Crystal, Theory, Remark, Segregation energy of the defect from the CuAl2 lattice interior (negative = trapped at the boundary) [eV]
diffusion of the pair of substitutional Mg and a vacancy on Al sites along the (211) twin boundary in θ-CuAl2, r²SCAN, not checked against measurements, -0.47